Calculated properties

1. ZnGaInO4 in P2/m, O self-interstitial adjacent to substitutional W on the In site (O(i)–W(In)), Ga and Zn ordered in rows, charge +1, on the In site with 6 O at 2.17 to 2.23 Å, atom: In with 5 O at 2.08 to 2.28 Å, 2.1 Å from the defect: PBEsol ΔSCF on r²SCAN geometries (remark: such values missed their lab check, which had only other elements) ΔE_B(In 3d) relative to the same site in the perfect lattice 0.60 eV, In 3d core-level binding energy shift relative to the average over In sites in the perfect crystal 0.62 eV